Within HSE06 on r2SCAN geometries, an O atom (bonded to 2 Ga and 1 Zn; 3.73 Å from the defect) at interstitial H (charge -1; as H on metal; nearest metals Zn at 1.6 Å, Zn at 1.7 Å, Zn at 2.8 Å, Zn at 2.8 Å and Ga at 2.9 Å) in amorphous In-Ga-Zn oxide (In:Ga:Zn = 1:3:6) (remark: such values missed their lab check; a learned potential made the glass; usually not the lowest form at this charge; includes a lasting rearrangement of the glass) is found to have a quadrupole coupling C_Q of ¹⁷O of 6.21 MHz.

An O atom (bonded to 1 In and 2 Ga at 1.88 to 2.21 Å) in amorphous In-Ga-Zn-O (In:Ga:Zn = 3:2:1) (non-defective cell, melt-quench realization 6) was studied in HSE06 on r2SCAN geometries (remark: such values missed their lab check; a learned potential made the glass), where its quadrupole coupling C_Q of ¹⁷O equals 5.39 MHz.